Relaxed structures from a DFT study of atomic H adsorbed on Mo(110) precovered with 1.1 PhMe per nm²

They can include metastable forms and reference structures, such as a clean host or a free molecule. Learned potentials proposed many of the starting structures, and made any amorphous part.

A slab (C14H17Mo100), relaxed in rev-vdW-DF2 with the first 50 atoms held:
131
Lattice="13.6343 0 0 -4.5448 12.8545 0 0 0 25" pbc="T T F"
Mo 0 0 6
Mo 2.727 0 6
Mo 5.454 0 6
Mo 8.181 0 6
Mo 10.907 0 6
Mo -0.909 2.571 6
Mo 1.818 2.571 6
Mo 4.545 2.571 6
Mo 7.272 2.571 6
Mo 9.998 2.571 6
Mo -1.818 5.142 6
Mo 0.909 5.142 6
Mo 3.636 5.142 6
Mo 6.363 5.142 6
Mo 9.089 5.142 6
Mo -2.727 7.713 6
Mo 0 7.713 6
Mo 2.727 7.713 6
Mo 5.454 7.713 6
Mo 8.181 7.713 6
Mo -3.636 10.284 6
Mo -0.909 10.284 6
Mo 1.818 10.284 6
Mo 4.545 10.284 6
Mo 7.272 10.284 6
Mo 0.909 1.286 8.226
Mo 3.636 1.286 8.226
Mo 6.363 1.286 8.226
Mo 9.089 1.286 8.226
Mo 11.816 1.286 8.226
Mo 0 3.856 8.226
Mo 2.727 3.856 8.226
Mo 5.454 3.856 8.226
Mo 8.181 3.856 8.226
Mo 10.907 3.856 8.226
Mo -0.909 6.427 8.226
Mo 1.818 6.427 8.226
Mo 4.545 6.427 8.226
Mo 7.272 6.427 8.226
Mo 9.999 6.427 8.226
Mo -1.818 8.998 8.226
Mo 0.909 8.998 8.226
Mo 3.636 8.998 8.226
Mo 6.363 8.998 8.226
Mo 9.089 8.998 8.226
Mo -2.727 11.569 8.226
Mo 0 11.569 8.226
Mo 2.727 11.569 8.226
Mo 5.454 11.569 8.226
Mo 8.181 11.569 8.226
Mo 5.447 0.002 10.443
Mo 10.909 0.001 10.442
Mo 7.282 2.566 10.446
Mo 0.903 5.124 10.444
Mo 9.085 5.133 10.434
Mo 2.733 7.71 10.439
Mo 8.19 7.709 10.447
Mo -0.911 10.287 10.438
Mo 4.553 10.289 10.442
Mo -1.812 12.845 10.446
Mo 13.626 0.011 10.463
Mo -0.903 2.571 10.454
Mo 1.833 2.563 10.473
Mo 4.556 2.57 10.452
Mo 10.011 2.562 10.464
Mo 3.619 5.141 10.46
Mo 11.808 5.144 10.463
Mo 6.351 5.152 10.462
Mo -2.726 7.717 10.454
Mo 0.012 7.709 10.466
Mo 5.449 7.728 10.46
Mo 1.829 10.28 10.473
Mo 7.254 10.284 10.47
Mo 9.985 10.288 10.453
Mo 3.643 12.838 10.468
Mo 0.965 1.288 12.564
Mo 3.657 1.274 12.611
Mo 6.352 1.287 12.593
Mo 9.072 1.301 12.646
Mo 2.762 3.842 12.59
Mo 5.476 3.832 12.586
Mo 0.011 3.852 12.572
Mo 8.198 3.87 12.585
Mo 10.896 3.906 12.565
Mo -0.902 6.411 12.573
Mo 7.303 6.417 12.58
Mo 10.007 6.434 12.635
Mo 6.394 8.937 12.566
Mo -1.805 8.973 12.631
Mo 0.839 9.017 12.608
Mo 9.089 9.005 12.606
Mo -2.715 11.571 12.581
Mo -0.012 11.562 12.6
Mo 2.664 11.576 12.562
Mo 8.199 11.562 12.646
Mo 11.825 1.301 12.727
Mo 1.825 6.426 12.696
Mo 4.578 6.406 12.737
Mo 3.633 8.969 12.666
Mo 5.447 11.56 12.7
H 10.361 8.096 13.759
C 1.981 8.1 14.584
C 9.486 0.097 14.769
C 10.313 1.302 14.758
C 3.033 5.889 14.828
C 3.262 8.766 14.85
C 6.988 11.562 14.766
C 7.811 12.769 14.764
C 11.75 1.22 14.941
C 4.349 6.506 14.925
C 1.82 6.669 14.879
C 4.436 7.952 14.891
H 1.089 8.716 14.853
C 5.558 11.659 14.916
H 8.457 0.194 15.129
H 9.849 2.225 15.123
H 7.454 10.637 15.12
H 8.837 12.673 15.134
H 2.965 4.844 15.164
H 5.374 8.396 15.245
H 3.254 9.745 15.333
H 5.159 5.942 15.395
H -0.29 6.681 15.384
H 5.023 10.864 15.436
H -0.107 2.259 15.604
H 12.052 3.259 15.598
H 0.517 5.107 15.618
C 0.65 6.197 15.705
C 12.443 2.248 15.801
H 0.804 6.442 16.774
H 12.288 2.026 16.873

A slab (C14H17Mo100), relaxed in rev-vdW-DF2 with the first 50 atoms held:
131
Lattice="13.6343 0 0 -4.5448 12.8545 0 0 0 25" pbc="T T F"
Mo 0 0 6
Mo 2.727 0 6
Mo 5.454 0 6
Mo 8.181 0 6
Mo 10.907 0 6
Mo -0.909 2.571 6
Mo 1.818 2.571 6
Mo 4.545 2.571 6
Mo 7.272 2.571 6
Mo 9.998 2.571 6
Mo -1.818 5.142 6
Mo 0.909 5.142 6
Mo 3.636 5.142 6
Mo 6.363 5.142 6
Mo 9.089 5.142 6
Mo -2.727 7.713 6
Mo 0 7.713 6
Mo 2.727 7.713 6
Mo 5.454 7.713 6
Mo 8.181 7.713 6
Mo -3.636 10.284 6
Mo -0.909 10.284 6
Mo 1.818 10.284 6
Mo 4.545 10.284 6
Mo 7.272 10.284 6
Mo 0.909 1.286 8.226
Mo 3.636 1.286 8.226
Mo 6.363 1.286 8.226
Mo 9.089 1.286 8.226
Mo 11.816 1.286 8.226
Mo 0 3.856 8.226
Mo 2.727 3.856 8.226
Mo 5.454 3.856 8.226
Mo 8.181 3.856 8.226
Mo 10.907 3.856 8.226
Mo -0.909 6.427 8.226
Mo 1.818 6.427 8.226
Mo 4.545 6.427 8.226
Mo 7.272 6.427 8.226
Mo 9.999 6.427 8.226
Mo -1.818 8.998 8.226
Mo 0.909 8.998 8.226
Mo 3.636 8.998 8.226
Mo 6.363 8.998 8.226
Mo 9.089 8.998 8.226
Mo -2.727 11.569 8.226
Mo 0 11.569 8.226
Mo 2.727 11.569 8.226
Mo 5.454 11.569 8.226
Mo 8.181 11.569 8.226
Mo -0.908 2.571 10.434
Mo 4.548 2.572 10.448
Mo 7.269 2.574 10.45
Mo 0.906 5.148 10.439
Mo 9.091 5.146 10.45
Mo 2.732 7.726 10.447
Mo 8.186 7.711 10.446
Mo -0.914 10.283 10.448
Mo 4.54 10.274 10.448
Mo 7.254 10.284 10.449
Mo 6.364 12.851 10.437
Mo -0.005 0.021 10.456
Mo 1.809 2.574 10.474
Mo 10.01 2.572 10.474
Mo -1.811 5.12 10.455
Mo 3.623 5.149 10.465
Mo 6.356 5.141 10.457
Mo -2.707 7.7 10.46
Mo 0.018 7.713 10.451
Mo 5.458 7.708 10.466
Mo 1.813 10.288 10.469
Mo 9.978 10.295 10.46
Mo 0.913 12.85 10.452
Mo 3.642 12.847 10.467
Mo -1.809 12.852 10.45
Mo 0.937 1.248 12.581
Mo 3.639 1.29 12.595
Mo 6.381 1.281 12.626
Mo 9.07 1.306 12.597
Mo 2.774 3.814 12.61
Mo 8.179 3.841 12.626
Mo 5.439 3.872 12.619
Mo 10.878 3.888 12.585
Mo 4.562 6.427 12.589
Mo 7.262 6.425 12.601
Mo 9.963 6.433 12.581
Mo -1.828 9.014 12.587
Mo 0.885 9.011 12.585
Mo 3.639 9.001 12.572
Mo 6.384 8.99 12.584
Mo 9.101 8.979 12.583
Mo -2.692 11.55 12.585
Mo 0.005 11.583 12.605
Mo 2.711 11.575 12.591
Mo 11.826 1.264 12.664
Mo 0 3.877 12.661
Mo 1.805 6.427 12.68
Mo -0.936 6.452 12.737
Mo 8.212 11.543 12.74
Mo 5.476 11.565 12.685
H 6.706 2.959 13.754
C 10.269 0.492 14.626
C 1.562 4.653 14.614
C 12.729 0.26 14.797
C 11.571 1.113 14.848
C 0.261 4.032 14.845
C -0.896 4.886 14.804
C 0.549 6.905 14.828
C 6.738 11.095 14.834
H 9.392 1.121 14.897
H 2.442 4.024 14.884
C 1.725 6.082 14.862
C -0.802 6.345 14.915
C 8.091 11.654 14.916
C 5.562 11.918 14.868
H 0.051 0.688 15.134
H 11.783 4.458 15.142
H 0.652 7.942 15.174
H 6.636 10.058 15.181
H 11.631 2.085 15.341
H 0.204 3.058 15.335
H 2.636 6.454 15.335
H 4.652 11.544 15.34
H 10.793 6.704 15.571
H -1.808 8.15 15.58
H 9.096 9.853 15.593
H -3.504 11.298 15.573
C -1.819 7.065 15.774
C 9.108 10.94 15.78
H -1.604 6.904 16.849
H 8.894 11.108 16.853

A slab (C14H17Mo100), relaxed in rev-vdW-DF2 with the first 50 atoms held:
131
Lattice="13.6343 0 0 -4.5448 12.8545 0 0 0 25" pbc="T T F"
Mo 0 0 6
Mo 2.727 0 6
Mo 5.454 0 6
Mo 8.181 0 6
Mo 10.907 0 6
Mo -0.909 2.571 6
Mo 1.818 2.571 6
Mo 4.545 2.571 6
Mo 7.272 2.571 6
Mo 9.998 2.571 6
Mo -1.818 5.142 6
Mo 0.909 5.142 6
Mo 3.636 5.142 6
Mo 6.363 5.142 6
Mo 9.089 5.142 6
Mo -2.727 7.713 6
Mo 0 7.713 6
Mo 2.727 7.713 6
Mo 5.454 7.713 6
Mo 8.181 7.713 6
Mo -3.636 10.284 6
Mo -0.909 10.284 6
Mo 1.818 10.284 6
Mo 4.545 10.284 6
Mo 7.272 10.284 6
Mo 0.909 1.286 8.226
Mo 3.636 1.286 8.226
Mo 6.363 1.286 8.226
Mo 9.089 1.286 8.226
Mo 11.816 1.286 8.226
Mo 0 3.856 8.226
Mo 2.727 3.856 8.226
Mo 5.454 3.856 8.226
Mo 8.181 3.856 8.226
Mo 10.907 3.856 8.226
Mo -0.909 6.427 8.226
Mo 1.818 6.427 8.226
Mo 4.545 6.427 8.226
Mo 7.272 6.427 8.226
Mo 9.999 6.427 8.226
Mo -1.818 8.998 8.226
Mo 0.909 8.998 8.226
Mo 3.636 8.998 8.226
Mo 6.363 8.998 8.226
Mo 9.089 8.998 8.226
Mo -2.727 11.569 8.226
Mo 0 11.569 8.226
Mo 2.727 11.569 8.226
Mo 5.454 11.569 8.226
Mo 8.181 11.569 8.226
Mo 0.012 0.006 10.448
Mo 8.175 0.003 10.444
Mo 4.55 2.571 10.448
Mo 12.717 2.562 10.446
Mo 0.904 5.148 10.441
Mo 9.098 5.148 10.447
Mo 0.015 7.707 10.45
Mo 2.729 7.726 10.448
Mo 5.448 7.702 10.445
Mo 7.279 10.282 10.439
Mo 1.81 2.577 10.468
Mo 7.276 2.573 10.46
Mo 9.997 2.582 10.461
Mo -1.806 5.128 10.451
Mo 3.627 5.15 10.468
Mo 6.367 5.14 10.465
Mo -2.727 7.712 10.473
Mo 8.164 7.716 10.452
Mo -0.911 10.28 10.45
Mo 1.811 10.283 10.461
Mo 4.553 10.278 10.471
Mo 9.988 10.295 10.45
Mo -1.813 12.848 10.462
Mo 0.91 12.848 10.453
Mo 6.369 12.853 10.47
Mo 0.909 1.272 12.578
Mo 3.637 1.29 12.594
Mo 6.382 1.28 12.623
Mo 9.112 1.269 12.597
Mo 11.818 1.289 12.571
Mo 2.781 3.81 12.61
Mo 8.182 3.832 12.63
Mo 5.438 3.865 12.617
Mo 10.889 3.863 12.594
Mo 4.55 6.427 12.569
Mo 7.28 6.413 12.586
Mo 9.981 6.402 12.559
Mo -1.804 9.018 12.565
Mo 0.892 9.015 12.585
Mo 3.625 8.997 12.579
Mo -2.704 11.559 12.588
Mo 0.015 11.59 12.601
Mo 2.726 11.578 12.603
Mo 5.395 11.604 12.61
Mo 0.005 3.865 12.684
Mo -0.931 6.445 12.748
Mo 1.796 6.427 12.679
Mo 6.371 9.009 12.683
Mo 9.112 8.981 12.748
Mo 8.191 11.546 12.679
H 6.725 2.954 13.75
C 1.568 4.606 14.586
C 6.55 10.729 14.586
C -0.872 4.825 14.84
C 7.564 8.499 14.843
C 0.278 3.955 14.868
H 2.455 3.979 14.85
C 1.746 6.034 14.868
C -0.747 6.273 14.936
C 0.579 6.855 14.905
C 8.888 9.096 14.937
C 6.363 9.296 14.869
C 9 10.54 14.902
H 5.665 11.358 14.851
C 7.838 11.37 14.867
H 11.808 4.399 15.18
H 7.478 7.457 15.18
H -3.691 10.977 15.248
H 1.015 1.968 15.345
H 2.673 6.385 15.326
H 0.679 7.89 15.251
H 4.244 9.335 15.341
H 7.863 12.359 15.33
H -1.554 6.836 15.41
H 9.688 8.521 15.409
H -0.74 2.196 15.608
H 5.038 7.754 15.607
C 0.244 2.687 15.685
C 5.175 8.844 15.683
H 0.441 2.903 16.752
H 5.312 9.102 16.751

A slab (C14H17Mo100), relaxed in rev-vdW-DF2 with the first 50 atoms held:
131
Lattice="13.6343 0 0 -4.5448 12.8545 0 0 0 25" pbc="T T F"
Mo 0 0 6
Mo 2.727 0 6
Mo 5.454 0 6
Mo 8.181 0 6
Mo 10.907 0 6
Mo -0.909 2.571 6
Mo 1.818 2.571 6
Mo 4.545 2.571 6
Mo 7.272 2.571 6
Mo 9.998 2.571 6
Mo -1.818 5.142 6
Mo 0.909 5.142 6
Mo 3.636 5.142 6
Mo 6.363 5.142 6
Mo 9.089 5.142 6
Mo -2.727 7.713 6
Mo 0 7.713 6
Mo 2.727 7.713 6
Mo 5.454 7.713 6
Mo 8.181 7.713 6
Mo -3.636 10.284 6
Mo -0.909 10.284 6
Mo 1.818 10.284 6
Mo 4.545 10.284 6
Mo 7.272 10.284 6
Mo 0.909 1.286 8.226
Mo 3.636 1.286 8.226
Mo 6.363 1.286 8.226
Mo 9.089 1.286 8.226
Mo 11.816 1.286 8.226
Mo 0 3.856 8.226
Mo 2.727 3.856 8.226
Mo 5.454 3.856 8.226
Mo 8.181 3.856 8.226
Mo 10.907 3.856 8.226
Mo -0.909 6.427 8.226
Mo 1.818 6.427 8.226
Mo 4.545 6.427 8.226
Mo 7.272 6.427 8.226
Mo 9.999 6.427 8.226
Mo -1.818 8.998 8.226
Mo 0.909 8.998 8.226
Mo 3.636 8.998 8.226
Mo 6.363 8.998 8.226
Mo 9.089 8.998 8.226
Mo -2.727 11.569 8.226
Mo 0 11.569 8.226
Mo 2.727 11.569 8.226
Mo 5.454 11.569 8.226
Mo 8.181 11.569 8.226
Mo 4.549 2.57 10.449
Mo 12.725 2.567 10.438
Mo 0.908 5.142 10.433
Mo 6.367 5.137 10.443
Mo 9.083 5.145 10.445
Mo 2.728 7.718 10.436
Mo -3.629 10.287 10.447
Mo 4.553 10.293 10.445
Mo 6.357 12.843 10.443
Mo 2.704 0.011 10.457
Mo 8.176 0.001 10.474
Mo 13.616 0.001 10.452
Mo 1.81 2.592 10.454
Mo 7.271 2.578 10.451
Mo 10.003 2.567 10.468
Mo -1.812 5.141 10.477
Mo 3.626 5.143 10.476
Mo 0.006 7.694 10.455
Mo 5.448 7.716 10.47
Mo 8.181 7.712 10.454
Mo 10.904 7.719 10.453
Mo -0.891 10.273 10.458
Mo 1.841 10.283 10.454
Mo 7.278 10.28 10.47
Mo 0.902 12.853 10.451
Mo 3.636 1.293 12.575
Mo 6.346 1.298 12.627
Mo 9.077 1.279 12.581
Mo 2.748 3.827 12.585
Mo 8.168 3.847 12.599
Mo 5.456 3.853 12.607
Mo 10.849 3.905 12.609
Mo 4.6 6.381 12.607
Mo 7.279 6.428 12.6
Mo 9.989 6.432 12.608
Mo -0.942 6.467 12.582
Mo -1.842 9.023 12.586
Mo 6.383 8.998 12.588
Mo 9.095 8.991 12.607
Mo -2.714 11.557 12.585
Mo -0.016 11.605 12.605
Mo 2.733 11.566 12.602
Mo 5.456 11.569 12.576
Mo 8.204 11.56 12.585
Mo 0.925 1.27 12.747
Mo 11.829 1.292 12.677
Mo -0.005 3.84 12.661
Mo 1.818 6.444 12.66
Mo 0.885 9.009 12.733
Mo 3.624 8.993 12.683
H 1.447 12.473 13.736
C 12.06 3.075 14.613
C 3.379 7.196 14.61
C 13.07 0.823 14.837
C 0.884 2.841 14.805
C -0.273 3.697 14.842
C 2.074 6.58 14.839
C 0.921 7.442 14.794
C 2.38 9.449 14.847
C 0.787 1.382 14.925
C 11.895 1.648 14.861
H 11.181 3.707 14.878
H 4.254 6.559 14.877
C 3.549 8.62 14.868
C 1.025 8.9 14.916
H 1.839 3.267 15.145
H -0.038 7.02 15.131
H 2.491 10.483 15.196
H 8.42 12.642 15.185
H 10.98 1.276 15.327
H -0.217 4.67 15.336
H 2.011 5.611 15.339
H 4.468 8.988 15.329
H 2.824 1.024 15.583
H -1.015 9.263 15.565
H 0.025 10.704 15.591
H -2.755 12.433 15.596
C 1.802 0.665 15.787
C 0.008 9.618 15.776
H 0.217 9.448 16.85
H 1.586 0.829 16.86
